DFT results

gas-phase dipolar dissociation e⁻ + AuCl(C2H4) → AuCl⁻ + C2H4⁺ + e⁻ | CCSD(T)//ωB97X-D3(BJ) (remark: not checked against measurements) | Eth (thermochemical, 0 K) 10.39 eV
gas-phase ion-pair formation e⁻ + SnEt4 → SnEt3⁺ + C2H5⁻ + e⁻ | B2GP-PLYP-D3(BJ)//ωB97X-D3(BJ) (remark: not checked against measurements) | Eth (thermochemical, 0 K) 9.15 eV
gas-phase ion-pair formation e⁻ + TaCl4(NEt2) → TaCl4⁻ + NEt2⁺ (rearranged) + e⁻ | B2GP-PLYP-D3(BJ)//ωB97X-D3(BJ) (remark: not checked against measurements; a ground state's spin is unsure) | Eth (thermochemical, 0 K) 6.88 eV
the gas-phase dissociative ionization e⁻ + PhOMe → OPh + CH3⁺ + 2 e⁻, parent molecule: anisole | ωB97M-V//ωB97X-D3(BJ) | Eth (thermochemical, 0 K) 12.47 eV
gas-phase dissociative electron attachment e⁻ + Mg(EtCp)2 → Mg(EtCp) + EtCp⁻ | r2SCAN-D4//ωB97X-D3(BJ) (remark: not checked against measurements) | Eth (thermochemical, 0 K) 1.66 eV
gas-phase electron-impact dissociative ionization (CF3)2CO + e⁻ → CF3⁺ + CF3CO + 2e⁻, parent molecule: hexafluoroacetone | CCSD(T)//ωB97X-D3(BJ) | Eth (thermochemical, 0 K) 12.57 eV
gas-phase dissociative ionization e⁻ + TeCl(SMe) → TeCl + SMe⁺ + 2 e⁻ | r2SCAN-D4//ωB97X-D3(BJ) (remark: not checked against measurements) | Eth (thermochemical, 0 K) 11.29 eV
reaction SnH2(CO)(g) + e⁻ → SnH(CO)⁺(g) + H(g) + 2e⁻ | B2GP-PLYP-D3(BJ)//ωB97X-D3(BJ) (remark: not checked against measurements) | Eth (thermochemical, 0 K) 9.49 eV
the gas-phase ion-pair formation e⁻ + Fe(CO)3(NCMe) → Fe(CO)3⁻ + MeCN⁺ + e⁻, NCMe: acetonitrile | r2SCAN-D4//ωB97X-D3(BJ) (remark: not checked against measurements; a ground state's spin is unsure) | Eth (thermochemical, 0 K) 11.17 eV
gas-phase dissociative ionization e⁻ + Cu(NEt2) → Cu + NEt2⁺ (rearranged) + 2 e⁻ | ωB97M-V//ωB97X-D3(BJ) (remark: not checked against measurements) | Eth (thermochemical, 0 K) 7.06 eV
gas-phase dissociative electron attachment e⁻ + InMe(NHtBu) → InMe + NHtBu⁻ | PBE0-D3(BJ)//ωB97X-D3(BJ) (remark: not checked against measurements) | Eth (thermochemical, 0 K) 0.74 eV
gas-phase DEA channel Ge(NH2)2 + e⁻ → Ge(NH2)⁻ + NH2 | ωB97M-V//ωB97X-D3(BJ) (remark: not checked against measurements) | Eth (thermochemical, 0 K) 3.44 eV
gas-phase dissociative electron attachment e⁻ + Ga(dmae) → Ga + dmae⁻, dmae: 2-dimethylaminoethoxo | B2GP-PLYP-D3(BJ)//ωB97X-D3(BJ) (remark: not checked against measurements) | Eth (thermochemical, 0 K) 2.80 eV
O-loss channel forming OsOCl2⁻ in DEA to gaseous OsO2Cl2 | r2SCAN-D4//ωB97X-D3(BJ) (remark: not checked against measurements) | Eth (thermochemical, 0 K) 2.85 eV
gas-phase dissociative electron attachment e⁻ + Nb(NtBu)Br → NbBr + NtBu⁻ | PBE0-D3(BJ)//ωB97X-D3(BJ) (remark: not checked against measurements) | Eth (thermochemical, 0 K) 5.07 eV
gas-phase dissociative electron attachment e⁻ + LaCl2(NHMe) → LaCl(NHMe)⁻ + Cl | CCSD(T)//ωB97X-D3(BJ) (remark: not checked against measurements) | Eth (thermochemical, 0 K) 4.26 eV
gas-phase ion-pair formation e⁻ + GeH3(iPr) → GeH3⁻ + iPr⁺ + e⁻ | PBE0-D3(BJ)//ωB97X-D3(BJ) (remark: not checked against measurements) | Eth (thermochemical, 0 K) 8.69 eV
the gas-phase dissociative electron attachment e⁻ + TiHF3 → TiHF2⁻ + F | r2SCAN-D4//ωB97X-D3(BJ) (remark: not checked against measurements) | Eth (thermochemical, 0 K) 5.16 eV
Cl-loss channel forming B(SiH3)Cl⁻ in DEA to gaseous B(SiH3)Cl2 | r2SCAN-D4//ωB97X-D3(BJ) (remark: not checked against measurements; a ground state's spin is unsure) | Eth (thermochemical, 0 K) 3.89 eV
gas-phase dissociative ionization e⁻ + Pt(MeCp)Me3 → PtMe3⁺ + MeCp + 2 e⁻ | r2SCAN-D4//ωB97X-D3(BJ) (remark: not checked against measurements) | Eth (thermochemical, 0 K) 9.49 eV
gas-phase dissociative ionization e⁻ + InH3(NHMe2) → InH2(NHMe2) + H⁺ + 2 e⁻ | ωB97M-V//ωB97X-D3(BJ) (remark: not checked against measurements) | Eth (thermochemical, 0 K) 16.66 eV
dissociative electron capture by gaseous TeHI to give TeH + I⁻ | PBE0-D3(BJ)//ωB97X-D3(BJ) (remark: not checked against measurements) | Eth (thermochemical, 0 K) -1.32 eV
the gas-phase dissociative electron attachment e⁻ + FeF(CO)3 → Fe(CO)3⁻ + F | ωB97M-V//ωB97X-D3(BJ) (remark: not checked against measurements; far from the other functionals; a ground state's spin is unsure) | Eth (thermochemical, 0 K) 3.32 eV
gas-phase dissociative ionization e⁻ + MoCl5(NMe3) → MoCl4(NMe3)⁺ + Cl + 2 e⁻ | PBE0-D3(BJ)//ωB97X-D3(BJ) (remark: not checked against measurements) | Eth (thermochemical, 0 K) 9.69 eV